DFT results

Formula; Symmetry; Case; Method; Result
Zn6RuCa2(0001); P-3m1; t_film = 11.6 Å; r2SCAN; "average distance from each atom to its closest neighbor 2.643 Å; z_max − z_min of the slab's atomic positions 9.637 Å; minimum distance between any two atoms 2.468 Å"
Co2GdB2(101); I4/mmm; t_film = 9.9 Å; PBEsol; "average distance from each atom to its closest neighbor 2.120 Å; z_max − z_min of the slab's atomic positions 8.596 Å; minimum distance between any two atoms 1.893 Å"
lanthanum diantimonide (LaSb2); P21/c; (010) surface, t_film = 3.6 Å; PBEsol; "average distance from each atom to its closest neighbor 2.972 Å; z_max − z_min of the slab's atomic positions 1.867 Å; minimum distance between any two atoms 2.857 Å"
Ni5Ti; -; (010) film, thickness ~10 Å, Cu replacing the outermost Ni atoms; PBEsol; "average distance from each atom to its closest neighbor 2.469 Å; thickness excluding van der Waals radii 8.993 Å; nearest-neighbour distance from a substitution site to the rest of the slab 2.574 Å"
Cu2La4O(100); I4/mmm; t_film = 9.8 Å; r2SCAN; "average distance from each atom to its closest neighbor 2.639 Å; z_max − z_min of the slab's atomic positions 8.806 Å; minimum distance between any two atoms 2.431 Å"
Au6Pd2Hf; -; (100) film, thickness ≈ 12 Å, indices referred to the ordered cell, Hg substituted for the outermost Au; PBEsol; "average distance from each atom to its closest neighbor 2.821 Å; thickness excluding van der Waals radii 11.01 Å; nearest-neighbour distance from a substitution site to the rest of the slab 2.852 Å"
BiInPt2Ti2(110); I-42d; t_film = 8.8 Å; r2SCAN; "average distance from each atom to its closest neighbor 2.604 Å; z_max − z_min of the slab's atomic positions 7.399 Å; minimum distance between any two atoms 2.492 Å"
Zr2AlSi2; C2/c; (010) surface, 5.2 Å film; r2SCAN; "average distance from each atom to its closest neighbor 2.543 Å; z_max − z_min of the slab's atomic positions 3.907 Å; minimum distance between any two atoms 2.385 Å"
GaScMg(100); Pnma; t_film = 13.0 Å; r2SCAN; "average distance from each atom to its closest neighbor 2.747 Å; z_max − z_min of the slab's atomic positions 12.70 Å; minimum distance between any two atoms 2.683 Å"
InAu2La3Mg3(10-10); P-62m; t_film = 19.6 Å; r2SCAN; "average distance from each atom to its closest neighbor 2.985 Å; z_max − z_min of the slab's atomic positions 18.73 Å; minimum distance between any two atoms 2.767 Å"
Bi3Pd4(101); I4/mmm; t_film = 7.0 Å; PBEsol; "average distance from each atom to its closest neighbor 2.777 Å; z_max − z_min of the slab's atomic positions 5.380 Å; minimum distance between any two atoms 2.713 Å"
MgHg2ZnS4; R3m; (11-20) surface, 6.0 Å film; HSE06; "average distance from each atom to its closest neighbor 2.374 Å; z_max − z_min of the slab's atomic positions 4.473 Å; minimum distance between any two atoms 2.277 Å"
KTlI2; R-3m; (11-20) surface, 12.3 Å film; HSE06; "average distance from each atom to its closest neighbor 3.444 Å; z_max − z_min of the slab's atomic positions 9.959 Å; minimum distance between any two atoms 3.357 Å"
Al4Ta2Zr(101); I4/mmm; t_film = 8.4 Å; r2SCAN; "average distance from each atom to its closest neighbor 2.678 Å; z_max − z_min of the slab's atomic positions 6.654 Å; minimum distance between any two atoms 2.628 Å"
tantalum(IV) selenide (TaSe2); Cmce; sheet, thickness 1 layer; rVV10; "average distance from each atom to its closest neighbor 2.635 Å; thickness excluding van der Waals radii 3.383 Å; lattice parameter along the a axis 3.498 Å"
EuLi2GeS4(100); I-42m; t_film = 16.2 Å; PBEsol; "average distance from each atom to its closest neighbor 2.360 Å; z_max − z_min of the slab's atomic positions 15.75 Å; minimum distance between any two atoms 2.197 Å"
Ir5InGa4; P4/mmm; (110) surface, 6.3 Å film; r2SCAN; "average distance from each atom to its closest neighbor 2.584 Å; z_max − z_min of the slab's atomic positions 4.685 Å; minimum distance between any two atoms 2.480 Å"
Al5Cu4Co(100); C2/m; t_film = 10.0 Å; r2SCAN; "average distance from each atom to its closest neighbor 2.397 Å; z_max − z_min of the slab's atomic positions 9.527 Å; minimum distance between any two atoms 2.295 Å"
PdPtZrMg(110); F-43m; t_film = 13.7 Å; r2SCAN; "average distance from each atom to its closest neighbor 2.749 Å; z_max − z_min of the slab's atomic positions 11.78 Å; minimum distance between any two atoms 2.654 Å"
Ga2CuBa(001); Cmcm; t_film = 10.6 Å; PBEsol; "average distance from each atom to its closest neighbor 2.669 Å; z_max − z_min of the slab's atomic positions 9.372 Å; minimum distance between any two atoms 2.391 Å"
AlCuIrZr(110); F-43m; t_film = 4.4 Å; r2SCAN; "average distance from each atom to its closest neighbor 2.534 Å; z_max − z_min of the slab's atomic positions 2.617 Å; minimum distance between any two atoms 2.485 Å"
D4-ordered silver antimony ditelluride(110); -; t_film = 6.0 Å; r2SCAN; "average distance from each atom to its closest neighbor 2.811 Å; z_max − z_min of the slab's atomic positions 4.039 Å; minimum distance between any two atoms 2.784 Å"
InZnPd2(110); Fm-3m; t_film = 4.4 Å; r2SCAN; "average distance from each atom to its closest neighbor 2.643 Å; z_max − z_min of the slab's atomic positions 2.777 Å; minimum distance between any two atoms 2.593 Å"
HgGeSe(100); Pmn21; t_film = 9.7 Å; PBEsol; "average distance from each atom to its closest neighbor 2.613 Å; z_max − z_min of the slab's atomic positions 7.791 Å; minimum distance between any two atoms 2.444 Å"